Calculated properties

| compound | space group | theory | magnetic moment [μ_B/atom] |
|---|---|---|---|
| Ag2NbO6Sb | R3, rhombohedral | r2SCAN | 0.00 |
| ordered Sn0.25Ge0.25Si0.5 | R32, rhombohedral | r2SCAN | 0.00 |
| Br7CdLi7Mn6S7 | P3, trigonal | r²SCAN+U+rVV10 | 0.00 |
| K3Na2SiP3 | Cmce | LAK | 0.00 |